We ran r²SCAN-L on LiYbCd (P-6m2) (remark: doubtful: it includes the strain energy of another functional's geometry) and found that its heat of formation is -0.23 eV per atom.
When AgNi₇ (Fm3̄m, No. 225) is calculated with hybrid DFT (HSE06) (remark: doubtful), the heat of formation is 0.01 eV per atom.
When Al₃CuPtRh (Pmm2, No. 25) is calculated with DFT (r2SCAN), the heat of formation is -0.31 eV per atom.
We ran MACE-MPA-0 (machine-learned potential) on MgZnO2 (Cm) and found that its heat of formation is -2.17 eV per atom.
We ran hybrid DFT (HSE06) on Co₇Pd₂Y₃ (R3̄m, No. 166) (remark: doubtful) and found that its heat of formation is -0.35 eV per atom.
When AuBa₂Pt₃Sn₄ (P4̄m2, No. 115) is calculated with DFT (LDA), the heat of formation is -0.76 eV per atom.
When AgAl₅Co₂Ni₂ (P2/m, No. 10) is calculated with SevenNet-l3i5 (machine-learned potential), the heat of formation is -0.54 eV per atom.
When Ta6Sn2As (P-62m) is calculated with PET-MAD-S 1.6 (machine-learned potential), the heat of formation is -0.09 eV per atom.
We ran PET-MAD-S 1.6 (machine-learned potential) on Cd₃Mg₄SSe₆ (Cm, No. 8) and found that its heat of formation is -1.18 eV per atom.
When Y5Ti3Sb8 (R-3m) is calculated with MACE-MPA-0 (machine-learned potential), the heat of formation is -0.80 eV per atom.
When Pt₄S₇Se₃Zr (P3m1, No. 156) is calculated with PET-OMat-S (machine-learned potential) (remark: doubtful: it includes the strain energy of another functional's geometry), the heat of formation is -0.58 eV per atom.
When Cl₄CuLi₃ (R3m, No. 160) is calculated with DFT-PBEsol, the heat of formation is -1.50 eV per atom.
We ran DFT (r2SCAN) on Ga₅PtZr₃ (P6̄2m, No. 189) and found that its heat of formation is -0.73 eV per atom.
We ran HSE06+D3(BJ) on SnH3BrClF (Pnma) (remark: doubtful: it includes the strain energy of another functional's geometry) and found that its heat of formation is -0.36 eV per atom.
We ran DFT (r2SCAN) on Pb₃S₂Se₄Zn₃ (P3̄m1, No. 164) and found that its heat of formation is -0.56 eV per atom.
When Ga₂IrLa (Cmcm, No. 63) is calculated with BEEF-vdW (remark: doubtful: it includes the strain energy of another functional's geometry), the heat of formation is -0.71 eV per atom.
We ran MACE-MPA-0 (machine-learned potential) on Ba₂GeO₄ (Ama2, No. 40) and found that its heat of formation is -2.56 eV per atom.
We ran DFT (r2SCAN) on Fe₂NbO₉Sr₃ (P3̄m1, No. 164) (remark: doubtful) and found that its heat of formation is -2.69 eV per atom.
When ordered CsMgZn₃As₁.₅P₁.₅ (C2, No. 5) (C2 site ordering, fraction of unlike pairs = 73%) is calculated with hybrid DFT (HSE06), the heat of formation is -0.49 eV per atom.
We ran DFT-PBEsol on Cr₂MoN₂Nb (P4mm, No. 99) (remark: doubtful: it includes the strain energy of another functional's geometry) and found that its heat of formation is -0.68 eV per atom.
We ran DFT-PBEsol on Ga₃LaRu (I4mm, No. 107) and found that its heat of formation is -0.49 eV per atom.
When ordered Mg₀.₅Hg₀.₅S (C2/c, No. 15) is calculated with optB88-vdW (remark: doubtful: it includes the strain energy of another functional's geometry), the heat of formation is -0.90 eV per atom.
We ran MS-B86bl on MoNb₂S₈Ta (P6̄m2, No. 187) (remark: doubtful: it includes the strain energy of another functional's geometry) and found that its heat of formation is -0.89 eV per atom.
When Ba₃HfSb₆Zr₂ (C2/m, No. 12) is calculated with SevenNet-0 (machine-learned potential), the heat of formation is -0.81 eV per atom.
When AlCuTe₂ (Pm, No. 6) is calculated with r²SCAN+D3(BJ), the heat of formation is -0.34 eV per atom.
When IrNb₂O₈Ru (Imm2, No. 44) is calculated with hybrid DFT (HSE06) (remark: doubtful: it includes the strain energy of another functional's geometry), the heat of formation is -2.00 eV per atom.
We ran SevenNet-0 (machine-learned potential) on LaY3Zn3Ga (R3m) (R3m order with 25% unlike pairs) and found that its heat of formation is -0.43 eV per atom.
We ran DFT-PBEsol on MgHf2N (R-3m) (started as C2/m) and found that its heat of formation is -0.97 eV per atom.
When Cu₂HfSe₅Sr₂ (C2/m, No. 12) is calculated with DFT-PBEsol, the heat of formation is -1.27 eV per atom.
When C₅Si₄Zr (R3m, No. 160) is calculated with DFT-PBEsol, the heat of formation is -0.11 eV per atom.
We ran DFT (r2SCAN) on Ag₈Ni (I4/mmm, No. 139) and found that its heat of formation is 0.09 eV per atom.
When BaIn₂ (P6/mmm, No. 191) is calculated with DFT-PBEsol, the heat of formation is -0.45 eV per atom.